Calculated properties

Q: What does r²SCAN+rVV10 give for BaSrZnGa (space group R3m)?
A: The calculated monolayer band gap is 0.00 eV.